First-principles data

Q: What does HSE06-D3(BJ)//r2SCAN+rVV10 with a CCSD(T) cluster correction give for the etch step (*N)2(*NH)SiCl + HF(g) + HF(g) → (*N)2SiClF + *NH2 + HF(g) (HF breaking the Si-N back bond (to *NH), with a second HF as the proton's relay) on β-Si3N4(0001) surface with 6.0 Cl atoms and 6.0 NH groups per nm² (periodic slab with a lateral area of 1.50 nm²) (remark: not checked against measurements; the path runs on past a lower adduct)?
A: The ΣE(isolated products) − ΣE(isolated reactants) is 1.51 eV, the energy change on forming the adsorbed products from the separated reactants is 1.28 eV and the E_des of the gaseous product is 0.23 eV.

Q: What does PBEsol on HSE06 geometries give for a silicon-on-carbon antisite next to a vanadium atom occupying a silicon lattice site in 4H-SiC (4H polytype, charge -1, spin 1, on the quasi-cubic site of C and the quasi-cubic site of Si, about C3v symmetry, nucleus: V with 4 C at 2.00 to 2.42 Å and 4 Si at 2.28 to 2.65 Å, part of the defect and with the most spin) (remark: not checked against measurements)?
A: The ⁵¹V nuclear quadrupole coupling constant (NQCC) is 1.64 MHz.

Q: What does HSE06//r2SCAN+rVV10 give for the reaction HF(g) → HF(surface, split or whole) on bare ZrO2(001) (monoclinic, rearranged, 11.2 HF adsorbed per nm²) (lateral cell area of 1.07 nm²) (remark: not checked against measurements; a rebuilt layer, which a real surface needn't reach)?
A: The mean differential reaction energy over the range from zero to this coverage is -1.44 eV and the mean differential reaction energy over the coverage step from 8.4 per nm² to this coverage is -0.99 eV.

Task: estimate the G0W0@ωB97X-D3(BJ)//ωB97X-D3(BJ) result for gaseous CrO2(OH) (name: hydroxodioxochromium) (remark: not checked against measurements).
Answer: IE of occupied level 13, numbered from the top with degenerate levels merged 29.3 eV and IE of occupied level 14, numbered from the top with degenerate levels merged 31.6 eV

Q: What does rev-vdW-DF2 give for a single chromium atom adsorbed on a suspended InSe monolayer (remark: such values missed their lab check)?
A: The (+/2+) thermodynamic transition level above the valence band edge is -0.46 eV, the (+/2+) thermodynamic transition level below the conduction band edge is 1.92 eV, the vacuum-referenced (+2/+1) charge transition level is -6.62 eV, the (0/+) thermodynamic transition level above the valence band edge is 0.87 eV, the (0/+) thermodynamic transition level below the conduction band edge is 0.59 eV and the vacuum-referenced (+1/0) charge transition level is -5.29 eV.

Q: What does r2SCAN on r2SCAN+rVV10 geometries give for intact adsorbed TiI4 on bare (100)-oriented silicon surface with asymmetric dimers in a primitive (2×2) pattern (0.85 nm⁻² coverage) (remark: at best metastable, as a reacted form is lower)?
A: The adsorption-induced vacuum level shift ΔE_vac (relative to the surface without adsorbate) is 0.04 eV.

Task: estimate the HSE06 result for an N vacancy near the interface of Si3N4 on the polar faces of GaN (2.2 Å into amorphous Si3N4 from interface 2 (N face, (000-1), of GaN), site bonded to 3 Si) (remark: one site in one model; a metastable level; its rebonding leaves an atom further out short of a bond; not converged with the cell's size; this method missed its lab check).
Answer: Fermi level position above the GaN VBM where the stable charge state changes between +2 and +1 1.12 eV, distance below the GaN CBM of the Fermi level at which charge states +2 and +1 have equal formation energy 2.09 eV, E_t − E_v (+2/+1), a-Si3N4 0.77 eV and thermodynamic transition level (+2/+1), energy below the conduction band minimum of amorphous Si3N4 3.67 eV

Q: What does r2SCAN+rVV10//rev-vdW-DF2 give for the reaction 2 WOCl4(g) + 3 HCHO(g) → W(s) + WO2Cl2(g) + 3 CO(g) + 6 HCl(g) (remark: this method missed its lab check, putting depositions too far uphill)?
A: The ZPE-uncorrected reaction energy (electronic energies only) is 3.25 eV, the Gibbs free energy change at 200 °C for gaseous reactants and products each at 1 bar is -0.57 eV, the Gibbs free energy change at 300 °C for gaseous reactants and products each at 1 bar is -1.25 eV and the Gibbs free energy change at 400 °C for gaseous reactants and products each at 1 bar is -1.94 eV.

Q: What does HSE06 ΔSCF on r2SCAN+rVV10 geometries give for a surface Al atom (bonded to 5 O; 1.6 Å below the adsorbate-free surface's top heavy atom; one of 2 alike) beside intact adsorbed WOCl4 on clean α-Al2O3(0001) (0.73 nm⁻² coverage) (remark: its lab check passed, but had no case like this; partly dissociated, with a bond stretched by over 18%; its calibration, in a metal, may not carry over; at best metastable, as a reacted form is lower; a bond of the surface opens)?
A: The BE(Al 2p3/2) relative to E_vac of the surface prior to adsorption (single-line experimental calibration) is 78.62 eV.

Q: What does DD-PBE0 give for interstitial O in amorphous InGaZnO4 of low density (5.53 g/cm³) (at a site where it rests at charge 0 as a peroxide ion, with O bonded to In at 2.29 Å, In at 2.29 Å, and O bonded to In at 2.12 Å, In at 2.22 Å, In at 2.31 Å, Fermi level at the conduction band minimum, against ½O2) (remark: a learned potential made the glass; not checked against measurements, and a related check on crystals missed; one site in one model; a lower form exists)?
A: The defect formation energy, q = -2 is -2.12 eV.

Task: estimate the r2SCAN+rVV10//rev-vdW-DF2 result for the reaction ZrCpCl3(g) + 35/2 Al(CH3)3(g) → ZrAl3(s) + 23/2 AlCp(g) + 3 AlCl(g) + 105/2 H2(g) (remark: this method missed its lab check, putting depositions too far uphill).
Answer: ZPE-uncorrected reaction energy (electronic energies only) 50.32 eV, Gibbs free energy change at 200 °C for gaseous reactants and products each at 1 bar 20.39 eV, Gibbs free energy change at 300 °C for gaseous reactants and products each at 1 bar 15.88 eV and Gibbs free energy change at 400 °C for gaseous reactants and products each at 1 bar 11.30 eV

Task: estimate the PBE0-D3(BJ)//ωB97X-D3(BJ) result for the insertion reaction AlF3 + SiHCl → Al(SiHClF)F2 in the gas phase (remark: the same calculation in ωB97M-V missed its lab check on activation energies).
Answer: 298 K activation enthalpy for the singlet channel measured from the separated-reactant asymptote -84.9 kJ/mol

Task: estimate the r2SCAN+rVV10 result for the band of the bend of OH bonded to Si (mixed with the Si-O stretch of OH bonded to Si; motion of the slab's own bonds; one mode per cell) at the reacting site before the step O-SiMe3* + ZrCp(NMe2)3 → O-Zr(C5H5)(NMe2)2* + SiMe3(NMe2) (earlier: SiMe3(NMe2) binds at O-H and loses NMe2 as HNMe2) on Q³ α-cristobalite SiO2(101) surface (4.9 SiOH nm⁻²) (lateral cell size 1.6 nm²) (remark: not checked against measurements).
Answer: absolute IR intensity A per cell (E-field perpendicular to the surface) 1.2 km/mol

Q: What does optB88-vdW//rev-vdW-DF2 give for MoH2(EtCp)2 adsorbed on Mo(110) precovered with 1.7 (EtCp) per nm² (simulation cell of 1.75 nm² in the surface plane) (remark: the same calculation in rev-vdW-DF2 missed its lab check on clean surfaces; an adsorbate's ring lies on the surface, and has nearly left its metal; it may split as it lands)?
A: The change in adsorbate binding energy from the clean surface (positive = weakened, negative = strengthened) is 0.70 eV.

Q: What does binary-encounter-Bethe (BEB) theory on G0W0 levels//ωB97X-D3(BJ) give for gaseous MnBr2 (name: manganese dibromide) (remark: not checked against measurements)?
A: The Maxwellian-averaged ionization rate coefficient at an electron temperature of 2 eV is 3.9e-16 m³/s, the Maxwellian-averaged ionization rate coefficient at an electron temperature of 3 eV is 3.2e-15 m³/s, the Maxwellian-averaged ionization rate coefficient at an electron temperature of 5 eV is 2e-14 m³/s and the Maxwellian-averaged ionization rate coefficient at an electron temperature of 10 eV is 9.6e-14 m³/s.

Task: estimate the DD-r2SCAN result for a carbon atom occupying an oxygen lattice site (C_O) in wurtzite ZnO (N↑ − N↓ equivalent to 1 μB at q = +3 and 0 μB at q = +2, higher-lying local minimum at q = +3) (remark: one charge is never the lowest (negative U); such values missed their lab check).
Answer: PL band width W(0 K) for electron capture by the +3 state 0.36 eV

Task: estimate the HSE06 (partly with r2SCAN force constants) + T-matrix and Boltzmann transport result for a niobium atom occupying a gallium lattice site (Nb_Ga) in beta-Ga2O3 (octahedrally coordinated Ga site, +1 charge state, 1 unpaired electron, free-carrier scattering excluded, defect density 1×10²⁰ /cm³, at 300 K, relaxation-time approx.) (remark: the same calculation in r2SCAN missed its lab check on dopants that give free carriers; the defect's scattering is probably a little low; leaves out scattering by the defect's spin or reorientation).
Answer: frequency up to which the spectral thermal conductivity integrates to 50% of κ_lat 2.2 THz and phonon mean free path at 50% cumulative thermal conductivity 75 nm

Task: estimate the r2SCAN result for the 10 O atoms (those within 4 Å of the defect) at interstitial H (charge -1; as H on metal; nearest metals In at 1.9 Å, In at 2.0 Å, Zn at 2.5 Å, Zn at 2.8 Å and In at 3.0 Å) in amorphous In-Zn oxide (In:Zn = 2:1) (remark: not checked against measurements; a learned potential made the glass; usually not the lowest form at this charge; without the cell's charged background, about 0.2 eV higher per unit of positive charge).
Answer: mean initial-state ΔE_B(O 1s) relative to the same atoms with no defect -0.14 eV

Q: What does HSE06//r2SCAN+rVV10 give for the removal of one surface atom as HfF4(g) on rearranged form of fluorinated monoclinic HfO2(-111), with F, after adsorbing 1.5 HF per nm² (1.31 nm² cell) (remark: not checked against measurements; a rebuilt layer, which a real surface needn't reach; an upper bound)?
A: The lowest removal energy found among the sites, with any ligands supplied by the surface is 2.10 eV.

Q: What does r2SCAN give for Ru substituting for Co at the coincidence interface of Si-terminated CoSi2(111) with Ru(0001) (substituting on the most compressed Co site, one solute atom per 0.86 nm², matched at 7:13 surface cells, rotated by 5.2°, Ru strained by 2% and 2%) (remark: not checked against measurements; an idealized interface, with no sites tried inside the Ru)?
A: The segregation energy relative to a substitutional site in bulk CoSi2 (negative = favorable segregation) is -0.33 eV.

Task: estimate the RPBE result for FeAl (Pm-3m) ([110] tensile deformation with full transverse and shear relaxation).
Answer: true stress in tension at 1% strain 2.64 GPa, true stress in tension at 2.5% strain 6.41 GPa and true stress in tension at 5% strain 12.1 GPa

Task: estimate the harmonic transition-state theory on RPBE//rev-vdW-DF2 result for the reaction Ir(cod)(Cp)* → Ir(cyclo[CCHCHCHCH])(cod)* + H* on Ir(211) precovered with 7.7 CO per nm² (1.82 nm² cell, cod: 1,5-cyclooctadiene) (remark: the saddle has no imaginary mode on a rigid slab; the barrier may be too low, as DFT didn't follow the whole path; may be too fast, as any rise to the separated fragments isn't counted; the reactant is unbound in this method, so this means little).
Answer: log10 of the forward rate constant in s⁻¹ at 200 °C 1.1, log10 of the forward rate constant in s⁻¹ at 300 °C 3.1 and log10 of the forward rate constant in s⁻¹ at 400 °C 4.5

Task: estimate the LDA on r2SCAN+rVV10 geometries result for a shorted capacitor of polar (Pca21) Hf0.5Zr0.5O2 (001) between Ti-ended TiN(111) electrodes (8 cation planes thick, ordered alloy, rock-salt TiN strained to fit the film, abrupt single-domain model, polarization counted from cubic fluorite, with 1/2 O removed and 1/2 F added for each outermost cation at its top interface) (remark: not checked against measurements; such voltages were far off in lab checks, mostly with the wrong sign).
Answer: built-in voltage V_bi (top minus bottom electron barrier, D = 0) 0.18 V

Task: estimate the ωB97M-V/SMD//B3LYP-D4 with no outer waters result for [Ir(C3H4N2)(H2O)5]³⁺ dissolved in water (octahedral, singlet, ligand bound by 1 ring N, protonated at ring N; ligand, in any protonation state: imidazole).
Answer: HOMO level -9.613 eV, ε_LUMO (orbital may be diffuse) 0.251 eV, solvation energy ΔE_solv in implicit solvent -1821.4 kJ/mol and μ (center-of-mass origin) 6.22 D

Task: estimate the DD-r2SCAN result for an aluminum–indium defect pair (Al_Ge–In_Ge) in alpha-Ge (total magnetic moment 0 μB for q = 0 and 1 μB for q = -1) (remark: the pair isn't bound at some charges; such values missed their lab check).
Answer: lattice relaxation energy in charge state 0, starting from the relaxed structure of charge state -1 0.02 eV, Huang–Rhys S of the final charge state 0 after a vertical transition at the geometry of charge state -1 1.4, effective phonon energy at charge 0, 0/-1 configuration coordinate 15 meV, lattice relaxation energy in charge state -1, starting from the relaxed structure of charge state 0 0.09 eV, Huang–Rhys S of the final charge state -1 after a vertical transition at the geometry of charge state 0 4.4 and effective phonon energy at charge -1, 0/-1 configuration coordinate 19 meV

Task: estimate the r2SCAN+rVV10 on r2SCAN geometries result for cleavage along a (100) plane doped with Be at Cu sites in Cu (Fm-3m) (3.92 Be atoms/nm² (1 per 4 primitive surface cells), charge-neutral supercell, cleaved between atomic layers 1.79 Å apart) (remark: the same calculation in r2SCAN missed its lab check).
Answer: change in relaxed work of separation per Be atom (bulk-to-surface segregation energy, negative if embrittling) 0.02 eV and relative shift of the relaxed separation work from the pure-crystal value 0.2 %

Task: estimate the r2SCAN result for Be on Al's site next to O on N's site in wurtzite AlN (P63mc) (in its lowest form at each charge) (remark: not checked against measurements).
Answer: Ω_rel at q = 0 -4.1 Å³, formation energy sensitivity to equibiaxial tensile strain in the (001) plane for the defect with charge 0, ∂E_form/∂ε 54 meV/%, minimum ∂E_form/∂ε over orientations, uniaxial tension along [100] with lateral relaxation, charge state 0 1 meV/% and highest slope of formation energy vs. tensile strain among defect orientations, uniaxial stress along [100], charge 0 55 meV/%

Q: What does r2SCAN give for Fe on Ga's site in CuAu-I ordered InGaAs2 (P-4m2) (an ordered alloy, in its lowest form at each charge) (remark: one charge would lose its carrier to a band; not checked against measurements)?
A: The (−/0) thermodynamic transition level above the valence band edge is 0.41 eV, the pressure coefficient of the energy separation from the VBM up to the (0/-1) level is -2 meV/GPa and the rate of change with pressure of E_C − E_T for the (0/-1) level is 98 meV/GPa.

Q: What does r2SCAN give for a Zn atom (bonded to 5 O; 2.78 Å from the defect) at interstitial H (charge +1; as a hydroxyl; nearest metals In at 2.4 Å, In at 2.6 Å, Zn at 2.8 Å, In at 2.8 Å and In at 2.8 Å) in amorphous In-Zn oxide (In:Zn = 5:1) (remark: such values missed their lab check; a learned potential made the glass; the sign means little, as η is near 1)?
A: The C_Q (e²qQ/h) of ⁶⁷Zn is 25.7 MHz and the EFG asymmetry parameter η is 0.94.

Task: estimate the r2SCAN+rVV10 result for Pbca HfO2 doped with 3.12% Sr on the cation sublattice, with 1.56% charge-compensating plus 3.12% uncompensated vacancies on the O sublattice (σ = 0, single SQS configuration, Hf31SrO61) (remark: not checked against measurements).
Answer: calculated bandgap (counting any defect levels) 0.98 eV

Q: What does rev-vdW-DF2 give for the elementary step SiH3Cl* → SiH3* + Cl* on CoSi(100) (Co/Si termination, PF3 precoverage 4.3 nm⁻²) (simulation cell of 1.17 nm² in the surface plane) (remark: this method missed its lab check on clean surfaces' barriers)?
A: The E_a,rev (from separately adsorbed products) is 0.97 eV, the TS energy vs. gas-phase reactant is -0.35 eV and the transition-state destabilisation relative to the clean surface, both energies referenced to the gas (positive = less stable) is 0.82 eV.

Q: What does RPBE on r2SCAN+rVV10 geometries give for tetragonal PbTiO3 (001) (space group P4mm) grown on SrO-terminated SrRuO3(001) and capped by SrO-terminated SrMoO3(001), in short circuit (17 cation planes thick, ending in TiO2, cubic perovskite SrRuO3 and cubic perovskite SrMoO3 strained to fit the film, abrupt single-domain model, polarized away from the top interface, reached by spontaneous reversal from the opposite polarity) (remark: the same calculation in HSE06 missed its lab check; carriers spilled into the film in r2SCAN+rVV10, so barriers and fields reflect a pinned band edge, not the interface)?
A: The electron injection barrier at the electrode from which the polarization points away is 0.64 eV, the E_C − E_F at the interface that the polarisation points towards is -0.31 eV, the Schottky barrier for holes Φ_Bp (P away from the contact) is 1.08 eV and the hole barrier height for polarization directed toward the interface is 2.02 eV.